Relaxed structures from a DFT study of Gd in place of Ga at the 180° domain wall on (21-30) in wurtzite GaN

They can include metastable forms and reference structures, such as a clean host or a free molecule. Learned potentials proposed many of the starting structures, and made any amorphous part.

The defect with the wall at one place (Ga107GdN108), relaxed in r2SCAN+rVV10:
216
Lattice="10.3488 0 0 0 8.4054 0 -0.0001 2.9988 28.1843" pbc="T T T"
N 2.782 0.245 0.388
N 7.956 0.245 0.389
Ga 4.756 0.259 0.396
Ga 9.93 0.26 0.394
N 0.195 2.028 0.735
Ga 2.17 2.012 0.74
N 5.368 2.029 0.739
Ga 7.343 2.012 0.741
N 2.779 5.659 1.436
Ga 4.757 5.661 1.448
N 7.951 5.658 1.437
Ga 9.931 5.662 1.442
N 0.211 7.45 1.749
Ga 2.149 7.442 1.741
Ga 7.322 7.442 1.742
N 5.384 7.45 1.754
Ga 4.734 2.649 2.443
Ga 9.909 2.65 2.436
N 2.794 2.652 2.447
N 7.968 2.652 2.447
N 0.209 4.441 2.782
Ga 2.151 4.447 2.783
N 5.381 4.441 2.796
Ga 7.323 4.447 2.784
N 2.79 8.053 3.478
Ga 4.736 8.055 3.487
N 7.963 8.053 3.478
Ga 9.91 8.055 3.479
N 0.204 1.445 3.817
Ga 2.151 1.444 3.827
N 5.377 1.447 3.83
Ga 7.324 1.444 3.828
N 2.792 5.049 4.517
Ga 4.737 5.048 4.526
N 7.964 5.049 4.518
Ga 9.911 5.05 4.506
N 0.204 6.847 4.852
Ga 2.154 6.849 4.859
N 5.378 6.849 4.865
Ga 7.327 6.85 4.86
Ga 9.915 2.045 5.543
N 2.793 2.046 5.556
Ga 4.74 2.046 5.561
N 7.966 2.048 5.556
N 0.208 3.844 5.868
Ga 2.156 3.847 5.896
N 5.378 3.846 5.907
Ga 7.325 3.847 5.898
N 2.793 7.45 6.592
Ga 4.741 7.449 6.598
Ga 9.916 7.449 6.583
N 7.967 7.451 6.593
N 0.208 0.841 6.92
Ga 2.155 0.844 6.938
N 5.38 0.845 6.947
Ga 7.329 0.846 6.94
N 2.799 4.448 7.627
Ga 4.745 4.447 7.641
N 7.964 4.45 7.628
Ga 9.914 4.449 7.585
N 0.207 6.237 7.953
Ga 2.155 6.245 7.971
Ga 7.325 6.249 7.972
N 5.38 6.251 7.984
Ga 9.924 1.445 8.647
N 2.794 1.443 8.671
Ga 4.741 1.447 8.677
N 7.973 1.445 8.671
N 0.212 3.254 8.939
Ga 2.157 3.245 9.004
N 5.384 3.245 9.029
Ga 7.328 3.244 9.009
N 2.8 6.847 9.705
Ga 4.74 6.849 9.721
Ga 9.915 6.825 9.687
N 7.972 6.852 9.705
N 0.217 8.602 9.994
Ga 2.157 8.64 10.055
N 5.385 8.647 10.064
Ga 7.324 8.646 10.054
N 2.822 3.854 10.735
N 7.982 3.858 10.744
Ga 9.924 3.868 10.658
Ga 4.755 3.858 10.771
N 0.195 5.647 11.076
Ga 2.177 5.635 11.066
N 5.369 5.646 11.081
Ga 7.348 5.646 11.066
Ga 9.935 9.255 11.678
N 0.266 2.581 11.842
N 2.805 9.249 11.762
Ga 4.774 9.283 11.782
N 7.96 9.268 11.759
Ga 2.202 2.622 12.078
Ga 7.365 2.638 12.107
N 5.404 2.654 12.143
N 2.239 6.25 12.912
Ga 0.262 6.349 12.91
Ga 5.428 6.277 12.919
N 7.394 6.281 12.903
Ga 2.845 8.024 13.271
N 4.817 8.042 13.278
Ga 8.034 8.043 13.269
N 10.013 8.127 13.258
Gd 0.026 3.229 13.933
N 2.337 3.23 13.919
Ga 5.46 3.257 13.987
N 7.533 3.254 13.98
Ga 2.882 5.03 14.267
N 4.836 5.053 14.295
Ga 7.993 5.135 14.312
N 9.902 5.335 14.344
Ga 0.272 8.589 15.046
N 2.22 8.643 14.993
Ga 5.443 8.635 14.992
N 7.378 8.618 14.994
Ga 2.877 2.041 15.32
N 4.836 2.04 15.347
Ga 7.988 1.988 15.422
N 9.893 1.852 15.581
N 2.231 5.634 16.019
Ga 0.281 5.672 16.08
Ga 5.432 5.652 16.053
N 7.369 5.651 16.066
Ga 2.856 7.44 16.387
Ga 8.039 7.44 16.405
N 4.8 7.451 16.391
N 9.982 7.429 16.457
N 2.225 2.63 17.071
Ga 5.43 2.644 17.101
N 7.366 2.644 17.122
Ga 0.273 2.601 17.164
Ga 2.849 4.437 17.419
N 4.795 4.444 17.428
Ga 8.029 4.44 17.431
N 9.983 4.422 17.428
N 2.218 8.042 18.122
Ga 5.444 8.047 18.124
N 7.392 8.051 18.129
Ga 0.268 8.053 18.161
Ga 2.856 9.842 18.471
N 4.801 9.843 18.477
Ga 8.034 9.846 18.496
N 9.978 9.836 18.554
Ga 0.267 5.039 19.168
N 2.216 5.04 19.154
Ga 5.444 5.043 19.16
N 7.394 5.044 19.164
Ga 2.857 6.841 19.506
N 4.806 6.843 19.507
Ga 8.032 6.844 19.513
N 9.979 6.834 19.527
N 2.223 10.447 20.206
Ga 5.443 10.447 20.208
N 7.389 10.449 20.22
Ga 0.276 10.447 20.251
Ga 2.859 3.844 20.543
N 4.807 3.844 20.544
Ga 8.032 3.843 20.551
N 9.98 3.845 20.558
N 2.221 7.444 21.238
Ga 5.446 7.445 21.239
N 7.394 7.446 21.243
Ga 0.272 7.442 21.252
Ga 2.861 9.243 21.588
N 4.808 9.243 21.589
Ga 8.034 9.244 21.596
N 9.981 9.237 21.616
Ga 0.273 4.446 22.285
N 2.222 4.445 22.275
Ga 5.447 4.443 22.276
N 7.395 4.446 22.28
Ga 2.861 6.244 22.622
N 4.809 6.243 22.622
Ga 8.035 6.244 22.625
N 9.982 6.242 22.633
Ga 0.274 9.845 23.336
N 2.223 9.847 23.32
Ga 5.447 9.846 23.321
N 7.395 9.848 23.326
Ga 2.864 3.243 23.654
N 4.81 3.243 23.658
Ga 8.038 3.243 23.658
N 9.985 3.243 23.664
Ga 0.276 6.847 24.357
N 2.224 6.843 24.352
Ga 5.45 6.846 24.351
N 7.397 6.844 24.355
Ga 2.867 8.64 24.696
N 4.812 8.643 24.702
Ga 8.04 8.64 24.699
N 9.985 8.641 24.712
Ga 0.277 3.844 25.397
Ga 5.451 3.844 25.393
N 2.22 3.85 25.385
N 7.393 3.85 25.387
Ga 2.867 5.641 25.738
N 4.808 5.638 25.732
Ga 8.041 5.641 25.739
N 9.982 5.638 25.735
N 2.217 9.246 26.428
N 7.39 9.246 26.429
Ga 0.28 9.254 26.442
Ga 5.453 9.254 26.438
Ga 2.846 11.035 26.732
N 4.824 11.039 26.743
Ga 8.019 11.035 26.733
N 9.998 11.038 26.744
Ga 0.258 6.279 27.439
N 2.234 6.263 27.441
Ga 5.432 6.278 27.439
N 7.407 6.262 27.442
Ga 2.847 8.031 27.784
N 4.821 8.046 27.792
Ga 8.018 8.031 27.785
N 9.993 8.045 27.79

The defect with the wall at one place (Ga107GdN108), relaxed in r2SCAN+rVV10:
216
Lattice="10.3488 0 0 0 8.4054 0 -0.0001 2.9988 28.1843" pbc="T T T"
N 2.782 0.245 0.389
N 7.956 0.245 0.389
Ga 4.756 0.26 0.396
Ga 9.93 0.26 0.395
N 0.195 2.028 0.736
Ga 2.17 2.012 0.741
N 5.367 2.029 0.74
Ga 7.343 2.012 0.741
N 2.778 5.659 1.436
Ga 4.756 5.662 1.448
N 7.951 5.659 1.435
Ga 9.93 5.663 1.441
N 0.21 7.45 1.75
Ga 2.148 7.443 1.742
Ga 7.321 7.443 1.741
N 5.384 7.451 1.755
Ga 4.733 2.65 2.443
N 2.793 2.652 2.448
N 7.967 2.653 2.448
Ga 9.908 2.65 2.437
N 0.208 4.441 2.781
Ga 2.15 4.448 2.783
N 5.38 4.441 2.795
Ga 7.322 4.448 2.783
N 2.789 8.053 3.479
Ga 4.734 8.056 3.487
N 7.963 8.053 3.478
Ga 9.909 8.056 3.48
N 0.203 1.445 3.818
Ga 2.15 1.444 3.828
N 5.376 1.448 3.83
Ga 7.323 1.444 3.828
Ga 4.736 5.05 4.525
N 2.791 5.05 4.516
N 7.963 5.05 4.516
Ga 9.909 5.051 4.504
N 0.203 6.848 4.854
Ga 2.152 6.85 4.861
N 5.377 6.85 4.865
Ga 7.326 6.851 4.859
Ga 9.913 2.045 5.544
N 2.791 2.047 5.557
Ga 4.738 2.047 5.561
N 7.964 2.048 5.556
N 0.206 3.844 5.865
Ga 2.153 3.848 5.895
N 5.376 3.847 5.904
Ga 7.322 3.848 5.894
N 2.79 7.451 6.595
Ga 4.738 7.452 6.598
N 7.965 7.453 6.591
Ga 9.914 7.451 6.584
N 0.205 0.843 6.923
Ga 2.153 0.846 6.94
N 5.378 0.847 6.947
Ga 7.327 0.847 6.94
N 2.797 4.449 7.623
Ga 4.741 4.449 7.636
N 7.961 4.451 7.623
Ga 9.909 4.45 7.58
N 0.205 6.236 7.954
Ga 2.154 6.245 7.976
N 5.376 6.251 7.983
Ga 7.323 6.25 7.971
N 2.791 1.447 8.675
Ga 4.74 1.448 8.681
N 7.971 1.448 8.673
Ga 9.923 1.445 8.654
N 0.209 3.259 8.935
N 5.381 3.249 9.024
Ga 7.325 3.249 9.004
Ga 2.153 3.252 9.004
N 2.79 6.84 9.712
N 7.964 6.847 9.702
Ga 9.912 6.825 9.681
Ga 4.735 6.853 9.714
N 0.209 8.604 10
Ga 2.154 8.639 10.05
Ga 7.323 8.646 10.048
N 5.379 8.652 10.068
N 2.814 3.865 10.732
N 7.974 3.865 10.735
Ga 9.919 3.866 10.653
Ga 4.75 3.855 10.763
Ga 2.151 5.649 11.114
N 0.2 5.653 11.11
N 5.377 5.652 11.102
Ga 7.315 5.654 11.089
Ga 9.92 9.23 11.711
N 0.26 2.57 11.825
N 2.815 9.233 11.786
Ga 4.746 9.264 11.81
N 7.977 9.252 11.786
Ga 2.198 2.625 12.063
N 5.397 2.649 12.131
Ga 7.362 2.643 12.091
N 2.785 6.264 12.827
Ga 4.763 6.287 12.818
N 7.919 6.29 12.79
Ga 9.899 6.376 12.802
Ga 2.175 8.045 13.168
N 0.199 8.13 13.164
N 5.357 8.063 13.177
Ga 7.327 8.06 13.16
Gd 0.024 3.229 13.919
N 2.329 3.221 13.91
N 7.531 3.248 13.967
Ga 5.464 3.26 13.973
Ga 2.865 5.001 14.308
N 4.861 5.038 14.313
Ga 7.977 5.114 14.335
N 9.93 5.311 14.375
N 2.24 8.642 15.02
Ga 5.417 8.645 15.032
N 7.387 8.62 15.023
Ga 0.256 8.59 15.078
Ga 2.877 2.032 15.313
N 4.832 2.048 15.341
Ga 7.991 1.982 15.414
N 9.894 1.858 15.576
N 2.234 5.633 16.032
Ga 5.437 5.649 16.047
Ga 0.29 5.67 16.087
N 7.37 5.654 16.069
Ga 2.859 7.439 16.386
N 4.797 7.442 16.396
Ga 8.044 7.442 16.401
N 9.983 7.423 16.467
N 2.229 2.631 17.069
Ga 5.434 2.647 17.099
N 7.371 2.646 17.116
Ga 0.278 2.603 17.163
Ga 2.856 4.432 17.428
N 4.8 4.445 17.431
Ga 8.036 4.438 17.434
N 9.987 4.421 17.435
N 2.222 8.039 18.125
Ga 5.449 8.045 18.128
N 7.396 8.048 18.131
Ga 0.274 8.053 18.169
Ga 2.859 9.84 18.468
N 4.805 9.842 18.473
Ga 8.036 9.845 18.491
N 9.981 9.836 18.552
Ga 0.27 5.037 19.172
N 2.219 5.04 19.159
Ga 5.449 5.043 19.161
N 7.398 5.044 19.164
Ga 2.861 6.84 19.508
N 4.81 6.842 19.508
Ga 8.035 6.844 19.514
N 9.982 6.833 19.53
N 2.227 10.446 20.205
Ga 5.446 10.446 20.206
N 7.392 10.448 20.217
Ga 0.279 10.447 20.251
Ga 2.863 3.842 20.545
N 4.81 3.843 20.545
Ga 8.035 3.842 20.551
N 9.983 3.843 20.561
N 2.224 7.444 21.24
Ga 5.449 7.444 21.24
N 7.397 7.445 21.244
Ga 0.275 7.441 21.255
Ga 2.864 9.243 21.588
N 4.811 9.243 21.588
Ga 8.036 9.244 21.595
N 9.984 9.237 21.615
Ga 0.276 4.445 22.287
N 2.224 4.444 22.276
Ga 5.45 4.442 22.277
N 7.397 4.445 22.28
Ga 2.864 6.243 22.623
N 4.812 6.242 22.623
Ga 8.037 6.243 22.626
N 9.985 6.241 22.635
Ga 0.276 9.845 23.336
N 2.225 9.847 23.32
Ga 5.449 9.846 23.32
N 7.398 9.848 23.325
Ga 2.866 3.242 23.656
N 4.812 3.243 23.659
Ga 8.04 3.242 23.658
N 9.987 3.242 23.666
Ga 0.278 6.846 24.359
N 2.226 6.843 24.354
Ga 5.452 6.846 24.352
N 7.399 6.843 24.355
Ga 2.868 8.64 24.696
N 4.814 8.643 24.702
Ga 8.041 8.64 24.698
N 9.987 8.641 24.712
Ga 0.279 3.844 25.398
N 2.221 3.85 25.386
Ga 5.453 3.843 25.394
N 7.395 3.85 25.387
Ga 2.869 5.641 25.739
N 4.809 5.638 25.733
Ga 8.042 5.641 25.74
N 9.983 5.637 25.736
N 2.219 9.246 26.427
N 7.391 9.246 26.429
Ga 0.281 9.254 26.442
Ga 5.454 9.254 26.438
Ga 2.846 11.035 26.733
N 4.825 11.039 26.743
Ga 8.02 11.035 26.733
N 9.999 11.038 26.744
Ga 0.259 6.279 27.44
N 2.235 6.262 27.442
Ga 5.433 6.278 27.44
N 7.407 6.261 27.442
Ga 2.847 8.031 27.784
N 4.821 8.046 27.792
Ga 8.019 8.031 27.784
N 9.993 8.045 27.79

The defect with the wall at one place (Ga107GdN108), relaxed in r2SCAN+rVV10:
216
Lattice="10.3488 0 0 0 8.4054 0 -0.0001 2.9988 28.1843" pbc="T T T"
N 2.785 0.244 0.391
N 7.958 0.244 0.392
Ga 4.759 0.26 0.398
Ga 9.933 0.26 0.398
N 0.197 2.028 0.738
Ga 2.172 2.012 0.742
N 5.37 2.029 0.74
Ga 7.345 2.012 0.743
N 2.781 5.659 1.437
Ga 4.759 5.662 1.449
N 7.953 5.659 1.438
Ga 9.932 5.663 1.445
Ga 2.15 7.443 1.744
Ga 7.324 7.443 1.745
N 0.212 7.45 1.753
N 5.386 7.451 1.757
N 2.795 2.653 2.449
Ga 4.736 2.65 2.443
N 7.969 2.653 2.45
Ga 9.91 2.65 2.439
N 0.21 4.441 2.785
Ga 2.152 4.449 2.784
N 5.383 4.442 2.796
Ga 7.324 4.448 2.786
N 2.791 8.054 3.48
Ga 4.737 8.056 3.489
N 7.964 8.053 3.482
Ga 9.911 8.056 3.483
N 0.205 1.446 3.82
Ga 2.152 1.445 3.828
N 5.378 1.448 3.83
Ga 7.325 1.445 3.83
N 7.964 5.05 4.52
N 2.792 5.052 4.517
Ga 4.738 5.05 4.525
Ga 9.911 5.052 4.509
N 0.204 6.849 4.857
Ga 2.154 6.851 4.862
N 5.379 6.85 4.867
Ga 7.328 6.851 4.864
Ga 9.914 2.046 5.546
N 2.793 2.049 5.557
Ga 4.74 2.048 5.559
N 7.966 2.049 5.559
N 0.207 3.846 5.872
Ga 2.154 3.85 5.894
N 5.379 3.848 5.903
Ga 7.325 3.848 5.901
N 2.793 7.454 6.595
Ga 4.74 7.452 6.599
N 7.966 7.451 6.598
Ga 9.915 7.452 6.588
N 0.207 0.844 6.924
Ga 2.154 0.848 6.939
N 5.379 0.848 6.945
Ga 7.328 0.847 6.943
N 2.798 4.453 7.622
Ga 4.743 4.451 7.633
N 7.963 4.45 7.632
Ga 9.91 4.452 7.588
N 0.207 6.239 7.959
Ga 2.155 6.248 7.975
Ga 7.326 6.249 7.981
N 5.378 6.251 7.984
Ga 4.74 1.45 8.676
N 7.971 1.447 8.675
Ga 9.922 1.446 8.654
N 2.791 1.453 8.673
N 0.205 3.26 8.946
N 5.385 3.249 9.017
Ga 7.331 3.247 9.02
Ga 2.151 3.258 9.001
N 2.794 6.848 9.709
N 7.966 6.845 9.716
Ga 9.915 6.827 9.69
Ga 4.743 6.852 9.718
N 0.206 8.61 10.003
Ga 2.15 8.645 10.045
Ga 7.326 8.649 10.053
N 5.382 8.654 10.057
N 2.818 3.877 10.721
Ga 4.756 3.866 10.743
Ga 9.913 3.861 10.668
N 7.96 3.843 10.763
Ga 7.332 5.647 11.106
N 0.197 5.655 11.113
Ga 2.15 5.657 11.099
N 5.388 5.66 11.109
Ga 9.909 9.24 11.712
N 0.295 2.572 11.842
N 2.819 9.24 11.779
Ga 4.752 9.246 11.796
N 7.961 9.255 11.791
Ga 2.199 2.633 12.05
N 5.349 2.654 12.146
Ga 7.304 2.643 12.166
N 2.814 6.281 12.823
Ga 4.747 6.274 12.844
Ga 9.904 6.342 12.843
N 7.963 6.243 12.852
Ga 7.346 8.043 13.162
N 0.18 8.132 13.152
Ga 2.159 8.064 13.15
N 5.371 8.056 13.165
N 7.852 3.224 13.91
Gd 10.158 3.244 13.887
N 2.655 3.265 13.864
Ga 4.721 3.281 13.864
Ga 7.317 5.02 14.22
Ga 2.218 5.133 14.236
N 5.322 5.058 14.223
N 0.269 5.339 14.272
N 2.224 8.626 15.015
N 7.393 8.623 15.017
Ga 5.423 8.666 15.011
Ga 0.247 8.58 15.068
Ga 2.821 2.001 15.378
N 4.785 2.036 15.353
Ga 7.999 1.982 15.401
N 9.939 1.856 15.586
N 7.396 5.64 16.062
Ga 0.301 5.685 16.142
N 2.285 5.65 16.106
Ga 5.418 5.659 16.076
Ga 2.878 7.448 16.397
Ga 8.033 7.425 16.384
N 4.811 7.459 16.386
N 9.968 7.422 16.459
N 2.219 2.637 17.1
Ga 5.443 2.643 17.073
N 7.379 2.638 17.102
Ga 0.275 2.601 17.177
Ga 2.878 4.429 17.447
N 4.815 4.435 17.435
Ga 8.036 4.435 17.418
N 9.987 4.418 17.439
N 2.223 8.048 18.131
N 7.4 8.041 18.124
Ga 5.458 8.05 18.127
Ga 0.272 8.055 18.166
Ga 2.868 9.84 18.487
N 4.812 9.847 18.469
Ga 8.035 9.839 18.485
N 9.979 9.832 18.561
Ga 0.277 5.034 19.18
N 2.225 5.037 19.172
Ga 5.461 5.04 19.166
N 7.407 5.037 19.16
Ga 2.864 6.84 19.51
N 4.814 6.841 19.503
Ga 8.04 6.839 19.508
N 9.988 6.831 19.529
N 2.23 10.447 20.217
Ga 5.452 10.446 20.204
N 7.396 10.445 20.214
Ga 0.281 10.443 20.256
N 4.816 3.842 20.547
Ga 8.04 3.839 20.549
Ga 2.868 3.842 20.556
N 9.988 3.84 20.565
N 2.228 7.443 21.243
Ga 5.454 7.443 21.238
N 7.401 7.442 21.241
Ga 0.279 7.44 21.255
Ga 2.869 9.241 21.595
N 4.816 9.242 21.587
Ga 8.039 9.241 21.593
N 9.987 9.234 21.62
Ga 0.28 4.444 22.291
N 2.228 4.443 22.285
Ga 5.455 4.441 22.279
N 7.402 4.442 22.28
Ga 2.868 6.242 22.627
N 4.816 6.241 22.622
Ga 8.041 6.242 22.625
N 9.989 6.24 22.636
Ga 0.28 9.842 23.34
N 2.229 9.846 23.325
Ga 5.453 9.845 23.32
N 7.401 9.845 23.324
Ga 2.87 3.241 23.661
N 4.816 3.241 23.661
Ga 8.044 3.24 23.659
N 9.99 3.24 23.669
Ga 0.281 6.845 24.36
N 2.229 6.842 24.356
Ga 5.456 6.845 24.352
N 7.403 6.842 24.355
Ga 2.872 8.639 24.7
N 4.817 8.642 24.703
Ga 8.045 8.639 24.699
N 9.99 8.639 24.715
Ga 0.282 3.843 25.401
N 2.224 3.849 25.39
Ga 5.457 3.842 25.395
N 7.398 3.849 25.388
Ga 2.872 5.64 25.741
N 4.812 5.638 25.733
Ga 8.046 5.64 25.741
N 9.986 5.636 25.738
N 2.221 9.245 26.43
N 7.394 9.245 26.43
Ga 0.283 9.253 26.445
Ga 5.457 9.253 26.439
Ga 2.849 11.034 26.736
N 4.828 11.038 26.745
Ga 8.023 11.034 26.735
N 10.002 11.037 26.747
Ga 0.262 6.278 27.442
N 2.237 6.262 27.444
Ga 5.436 6.278 27.44
N 7.411 6.261 27.444
Ga 2.85 8.03 27.786
N 4.824 8.046 27.793
Ga 8.022 8.03 27.786
N 9.996 8.045 27.793

The defect with the wall at one place (Ga107GdN108), relaxed in r2SCAN+rVV10:
216
Lattice="10.3488 0 0 0 8.4054 0 -0.0001 2.9988 28.1843" pbc="T T T"
N 2.785 0.244 0.392
N 7.958 0.244 0.39
Ga 4.76 0.26 0.399
Ga 9.933 0.26 0.397
N 0.197 2.029 0.738
Ga 2.172 2.012 0.743
N 5.371 2.03 0.742
Ga 7.346 2.011 0.742
N 2.78 5.658 1.439
N 7.952 5.657 1.438
Ga 9.932 5.662 1.445
Ga 4.758 5.662 1.451
Ga 2.149 7.442 1.744
Ga 7.323 7.442 1.743
N 0.211 7.45 1.753
N 5.385 7.451 1.758
Ga 4.734 2.65 2.445
Ga 9.908 2.65 2.439
N 7.967 2.652 2.45
N 2.794 2.652 2.45
N 0.207 4.441 2.787
Ga 2.149 4.447 2.786
N 5.381 4.441 2.798
Ga 7.322 4.447 2.786
N 2.788 8.053 3.481
Ga 4.733 8.055 3.489
N 7.962 8.052 3.481
Ga 9.908 8.055 3.483
N 0.201 1.446 3.822
Ga 2.148 1.443 3.83
N 5.375 1.447 3.831
Ga 7.322 1.443 3.83
N 2.788 5.049 4.52
Ga 4.733 5.049 4.527
N 7.96 5.048 4.52
Ga 9.907 5.05 4.512
N 0.2 6.848 4.858
Ga 2.149 6.849 4.862
N 5.374 6.849 4.867
Ga 7.323 6.849 4.863
Ga 9.909 2.045 5.549
N 2.787 2.047 5.559
Ga 4.734 2.046 5.561
N 7.96 2.047 5.559
N 0.201 3.844 5.878
Ga 2.148 3.847 5.898
N 5.373 3.846 5.905
Ga 7.319 3.847 5.9
Ga 9.909 7.45 6.588
N 2.786 7.451 6.596
Ga 4.734 7.451 6.599
N 7.96 7.45 6.596
N 0.2 0.843 6.928
Ga 2.147 0.845 6.942
N 5.372 0.845 6.947
Ga 7.321 0.845 6.943
N 2.788 4.449 7.627
Ga 4.734 4.447 7.635
N 7.956 4.449 7.63
Ga 9.903 4.45 7.595
N 0.198 6.239 7.961
Ga 2.147 6.246 7.976
N 5.37 6.248 7.983
Ga 7.317 6.248 7.978
N 2.782 1.448 8.676
Ga 4.731 1.447 8.678
N 7.961 1.446 8.675
Ga 9.911 1.444 8.656
N 5.374 3.248 9.021
Ga 7.32 3.246 9.015
N 0.196 3.255 8.957
Ga 2.142 3.252 9.009
N 2.784 6.846 9.708
Ga 4.732 6.848 9.715
N 7.957 6.845 9.711
Ga 9.904 6.83 9.689
N 0.196 8.615 10.014
Ga 2.143 8.643 10.054
N 5.372 8.648 10.06
Ga 7.319 8.646 10.056
N 2.796 3.869 10.734
Ga 4.732 3.861 10.747
Ga 9.908 3.855 10.68
N 7.951 3.845 10.757
N 0.186 5.654 11.103
Ga 2.138 5.655 11.099
N 5.376 5.656 11.107
Ga 7.321 5.65 11.098
Ga 9.904 9.242 11.722
N 2.796 9.228 11.788
Ga 4.731 9.24 11.793
N 7.95 9.254 11.792
N 0.278 2.586 11.896
Ga 2.185 2.63 12.084
N 5.313 2.648 12.144
Ga 7.256 2.639 12.124
N 2.795 6.276 12.819
Ga 4.727 6.267 12.836
N 7.954 6.251 12.839
Ga 9.904 6.322 12.832
N 0.188 8.118 13.174
Ga 2.134 8.061 13.192
N 5.388 8.055 13.19
Ga 7.326 8.053 13.195
N 2.711 3.242 13.893
N 7.747 3.238 13.886
Gd 9.969 3.241 13.909
Ga 4.696 3.254 13.905
Ga 2.212 5.102 14.222
N 5.284 5.062 14.224
Ga 7.263 5.052 14.19
N 0.266 5.299 14.252
N 2.797 8.63 14.905
Ga 4.757 8.662 14.907
N 7.947 8.653 14.918
Ga 9.938 8.609 14.956
Ga 2.217 1.989 15.323
N 5.295 2.044 15.289
Ga 7.269 2.004 15.265
N 0.28 1.862 15.474
N 7.392 5.63 16.044
N 2.281 5.644 16.093
Ga 0.307 5.697 16.116
Ga 5.415 5.661 16.074
Ga 2.867 7.422 16.428
N 4.84 7.442 16.419
Ga 8 7.398 16.417
N 9.967 7.413 16.469
N 7.405 2.636 17.101
N 2.296 2.66 17.15
Ga 5.421 2.653 17.135
Ga 0.316 2.621 17.21
Ga 2.898 4.443 17.448
N 4.828 4.449 17.445
Ga 8.049 4.423 17.398
N 9.998 4.423 17.422
Ga 5.468 8.05 18.13
N 7.404 8.047 18.13
Ga 0.283 8.059 18.143
N 2.229 8.057 18.133
Ga 2.889 9.842 18.497
N 4.825 9.837 18.493
Ga 8.046 9.846 18.466
N 9.986 9.834 18.54
N 7.423 5.04 19.148
Ga 0.286 5.044 19.17
N 2.234 5.049 19.174
Ga 5.477 5.051 19.173
Ga 2.874 6.845 19.517
N 4.823 6.845 19.513
Ga 8.054 6.84 19.509
N 10 6.84 19.521
Ga 0.29 10.445 20.248
N 2.238 10.448 20.224
Ga 5.469 10.448 20.219
N 7.412 10.446 20.206
N 4.826 3.845 20.548
Ga 8.051 3.842 20.541
Ga 2.876 3.846 20.553
N 9.999 3.844 20.554
N 2.237 7.449 21.247
Ga 5.463 7.446 21.243
N 7.411 7.444 21.239
Ga 0.288 7.443 21.25
Ga 2.877 9.246 21.6
N 4.825 9.245 21.595
Ga 8.049 9.244 21.589
N 9.996 9.238 21.612
Ga 0.288 4.446 22.285
N 2.236 4.446 22.283
Ga 5.463 4.444 22.28
N 7.411 4.444 22.274
Ga 2.875 6.245 22.628
N 4.823 6.243 22.626
Ga 8.049 6.243 22.623
N 9.997 6.242 22.631
Ga 0.286 9.845 23.336
N 2.235 9.848 23.329
Ga 5.461 9.847 23.326
N 7.409 9.847 23.321
Ga 2.877 3.244 23.661
N 4.823 3.244 23.662
Ga 8.05 3.243 23.655
N 9.997 3.243 23.664
Ga 0.287 6.847 24.358
N 2.235 6.844 24.357
Ga 5.462 6.847 24.354
N 7.409 6.843 24.354
Ga 2.877 8.64 24.702
N 4.823 8.643 24.706
Ga 8.05 8.64 24.697
N 9.996 8.641 24.711
Ga 0.286 3.844 25.398
Ga 5.461 3.844 25.397
N 7.403 3.85 25.385
N 2.228 3.851 25.39
Ga 2.876 5.641 25.742
N 4.816 5.639 25.735
Ga 8.05 5.641 25.74
N 9.99 5.638 25.736
N 2.224 9.246 26.432
N 7.398 9.246 26.428
Ga 0.286 9.254 26.444
Ga 5.461 9.254 26.442
Ga 2.852 11.035 26.736
N 4.831 11.039 26.746
Ga 8.026 11.034 26.733
N 10.005 11.039 26.745
Ga 0.264 6.279 27.442
N 2.239 6.262 27.445
Ga 5.438 6.279 27.442
N 7.413 6.26 27.443
Ga 2.851 8.031 27.788
N 4.826 8.047 27.795
Ga 8.024 8.03 27.785
N 9.998 8.046 27.793
